- (112̄0) rhombohedral Al₅PAsSb₃ surface [No. 160], 8.4 Å thick film: DFT (LDA) electron affinity (EA) 4.23 eV
- monoclinic ordered MoS₀.₅Te₁.₅ [No. 12], atomically thin sheet, number of layers: 4: r2SCAN+rVV10 electron affinity (EA) 3.86 eV
- monoclinic Zr₃S₂Se₄ [No. 12], atomically thin sheet, layer number N = 1: TM electron affinity (EA) 5.12 eV
- imiterite (Ag₂HgS₂) [No. 14], (010) facet, 7.9 Å thick film: PBEsol+D3(BJ) electron affinity (EA) 4.29 eV
- (010) monoclinic SnBiSe₃ surface [No. 11], 8.1 Å thick film: WC electron affinity (EA) 3.96 eV
- (001) orthorhombic CaZnO₂ surface [No. 62], 10.7 Å thick film: TM electron affinity (EA) 4.07 eV
- monoclinic CdSbO₂F [No. 11], atomically thin sheet, layer number N = 1: r2SCAN+D4 electron affinity (EA) 3.49 eV
- (100) tetragonal Fr₂TaOCl₅ surface [No. 107], 14.2 Å thick film: r2SCAN+D3(BJ)-ATM electron affinity (EA) 3.83 eV
- (110) triclinic KHSeO₃ surface [No. 2], 10.0 Å thick film: DFT (LDA) electron affinity (EA) 2.81 eV
- (001) cubic SrGeF₆ surface [No. 225], 12.6 Å thick film: DFT-HSE06 electron affinity (EA) 2.26 eV
- LaRhAsO [P4/nmm], (100) surface, 8.2 Å film: DFT-HSE06 (remark: doubtful) electron affinity (EA) 3.50 eV
- (010) monoclinic Mg₂Zn₃SSe₄ surface [No. 8], 8.1 Å thick film: MS1 electron affinity (EA) 3.29 eV